a two-atom system of uncharged Rh and Tl in free space (lowest electronic state found, relative to the separate atoms) was studied in scalar-relativistic Hartree-Fock (remark: not checked against measurements; lacks spin-orbit coupling, which matters here), where its interaction energy at a separation of 1.1 Å equals 196.4 eV, its interaction energy at a separation of 1.2 Å equals 130.1 eV, its interaction energy at a separation of 1.3 Å equals 86.90 eV, its interaction energy at a separation of 1.4 Å equals 58.43 eV, its interaction energy at a separation of 1.5 Å equals 39.28 eV and its interaction energy at a separation of 1.6 Å equals 26.18 eV.

Within ωB97M-V//r2SCAN+rVV10, MgCp2 adsorbed on bare Si(100), with buckled dimers (p(2×2)) (coverage 0.85 per nm², intact) (remark: the same calculation in r2SCAN+rVV10 missed its lab check; partly dissociated, with a bond stretched by over 18%) is found to have an adsorption energy, defined as E(adsorbate/surface) − E(surface) − E(free adsorbate) of -2.26 eV.

Within DFT-HSE06, Pr-substituted polar orthorhombic HfO2 with Pr on 12.5% of cation sites and 3.12% of the O sites vacant to compensate it (stress-free, one quasi-random Hf28Pr4O62 cell) (remark: not checked against measurements; the polar phase is strongly distorted) is found to have a VRH bulk modulus of 182 GPa and an isotropic aggregate shear modulus, (GV + GR)/2 of 88 GPa.

the product complex in the NbF4 + SiH3F abstraction channel of the gas-phase NbF5 + SiH3 reaction (doublet) was studied in PBE0-D3(BJ)//ωB97X-D3(BJ) (remark: not checked against measurements), where its H_rel (298 K, separated reactants as zero) equals -131.4 kJ mol⁻¹.

Within rev-vdW-DF2//r2SCAN+rVV10, the reaction [C4H4N]* + MoO2Cl2 → Cl* + [C4H4N]MoO2Cl* at a full inhibitor layer of pyrrole (bound by pyrrole → C4H4N* + ½ H2; 4.6 per nm²) on pristine Mo(110) (1.54 nm² cell) (remark: not checked against measurements; from a constrained structure, not a true saddle) is found to have an ETS relative to the separated reactants of 0.19 eV.

the reaction SiCl* + H* → HCl* + Si* on Mo/Si-terminated tetragonal MoSi2(110) was studied in harmonic transition-state theory on RPBE//rev-vdW-DF2 (remark: only an estimate, as no saddle converged), where its log10(kf/s⁻¹) at 200 °C, per site at unit coverages equals 0.2, its log10(kf/s⁻¹) at 300 °C, per site at unit coverages equals 2.4, its log10(kf/s⁻¹) at 400 °C, per site at unit coverages equals 4.0 and its log₁₀(k_−1/s⁻¹), reverse step, per site with θ = 1 for each reacting adsorbate, T = 300 °C equals 10.8.

Within DFT-r2SCAN, an In atom (bonded to 5 O; 3.84 Å from the defect) at an O vacancy (charge +2; the missing O was bonded to 3 In; nearest metals In at 2.0 Å, In at 2.3 Å, In at 2.7 Å, In at 3.2 Å and In at 3.3 Å) in amorphous In-Zn-O with In:Zn = 5:1 (remark: such values missed their lab check, which had only other elements; a learned potential made the glass) is found to have a ¹¹⁵In quadrupole coupling C_Q (eQV_zz/h) of -354 MHz and a quadrupole asymmetry parameter η of 0.17.

An O atom (neighbours Ga at 1.85 Å (which has 4 O), Ga at 1.86 Å (3 O), In at 2.22 Å (5 O); 3.1 Å from the defect) at an O vacancy (charge +1; the missing O was bonded to 2 In and 1 Ga; nearest metals Ga at 1.8 Å, In at 2.4 Å, In at 3.0 Å, Zn at 3.1 Å and In at 3.4 Å) in a-InGaZnO4 at a low density of 5.53 g/cm³ was studied in LAK on r2SCAN geometries (remark: a learned potential made the glass; it may ionize in a larger cell; this form is never the stable one in HSE06), where its s contribution to the local spin moment in the PAW sphere equals 0.009 electrons and its on-site p spin magnetisation within the PAW radius equals 0.035 electrons.

Within one-shot HSE06 on r2SCAN+rVV10 orbitals and geometries, a free-standing (110) slab of tetragonal (P42/nmc) HfO2 with 6 cation layers (indexed on a 3.6 × 3.6 × 5.2 Å cell, with 2 × (O replaced by 2 F) on each face per 26 Å² cell) (remark: not checked against measurements; it may have no barrier to the lower form; only metastable) is found to have a surface formation energy (mean of both faces, relative to the crystal and free HF and H2O at 0 K) of -1.41 J m-2 and an excess energy over the bulk monoclinic (P21/c) polymorph and free HF and H2O molecules at 0 K of -225.4 meV per cation.

gaseous GaH(OMe)2 (name: hydridodimethoxogallium) was studied in ωB97M-V//ωB97X-D3(BJ), where its change in cation energy upon geometry optimization from the neutral structure (cation rearranges) equals -1.16 eV.

Within PBEsol on r2SCAN+rVV10 geometries, a substrate-free ZrO2 film 8 cation layers thick, cut parallel to the (001) plane of the monoclinic P21/c crystal (bare) (remark: not checked against measurements) is found to have a surface formation energy (mean of both faces) of 1.55 J m-2, an energy above the bulk monoclinic (P21/c) polymorph of 324.9 meV per cation and an absolute difference in E_vac between the top and bottom surfaces of 0.00 eV.

the gas-phase ion-pair formation e⁻ + SiH(NHMe) → SiH⁻ + NHMe⁺ (rearranged) + e⁻ was studied in PBE0-D3(BJ)//ωB97X-D3(BJ) (remark: not checked against measurements), where its reaction threshold energy from thermochemistry at 0 K equals 8.93 eV.